{"formula": "HfCu2P2", "sg": "P-3m1", "xc": "r2SCAN meta-GGA", "bulk modulus B [GPa]": 140}
{"formula": "CaBAsO5", "sg": "C2/c", "xc": "r2SCAN meta-GGA", "atomic volume [Å³ per atom]": 9.5}
{"formula": "Cs2HgSiTe4", "sg": "C2", "xc": "r2SCAN+rVV10", "atomic volume [Å³ per atom]": 40.2}
{"formula": "Nb3WS8", "sg": "Pm", "xc": "r2SCAN+rVV10", "density [g cm⁻³]": 5.10, "energy above the convex hull of competing phases [meV atom⁻¹]": 34, "crystal binding energy relative to isolated atoms [eV/atom]": 5.56, "electronic DOS g(EF) [per eV per atom]": 0.28}